Computed values

| crystal | space group | case | functional | result |
|---|---|---|---|---|
| Mg1 N1 Y2 | P6_3/mmc | neutral magnesium-site vacancy (V_Mg), cell size N_atoms = 32 | HSE06 hybrid DFT | N(E) within ~0.4 eV of EF 0.705 states/eV per atom |
| Au2 Mg1 Y1 | P6_3/mmc | lithium atom occupying a magnesium lattice site (Li_Mg), 1-in-8 replacement | DFT (PBEsol) | substitutional energy 0.26 eV |